Computed values

crystal  functional  remark  log10 of the forward rate constant in s⁻¹ at 200 °C  log10 of the forward rate constant in s⁻¹ at 300 °C  log10 of the forward rate constant in s⁻¹ at 400 °C  log10 k_b (s⁻¹ per site, unit coverages) at 300 °C
*CH3N → *CH3 + *N on RuAl(100) (Al-terminated)  harmonic transition-state theory on optB88-vdW//rev-vdW-DF2  the same calculation in rev-vdW-DF2 missed its lab check on barriers  -4.5  -1.3  0.9  -6.5